Computed values

tetragonal Ag4Mn3O8 (P4_12_12) / r2SCAN+U / highest magnetic moment on any atom: 2.66 Bohr magnetons / saturation magnetisation μ_0M_s: 0.59 T / magnetic energy difference ΔE = E_other − E_FM (lowest-energy other order): 9 meV per magnetic atom
monoclinic BeB4S7 (C2), temperature: 300 / HSE / component of the lattice thermal conductivity tensor along c at 300 K (DFT-HSE06, BTE): 49.95 W/(m K)
GeWO4 (Cmmm) / r2SCANh / volume: 10.1 Å³ per atom
K2WMo2ReO12 (R-3m) / the bands' velocities (r2SCAN, with PBEsol's spin-orbit correction) / r²SCAN intraband plasma frequency with spin-orbit coupling correction, if any: 4.05 eV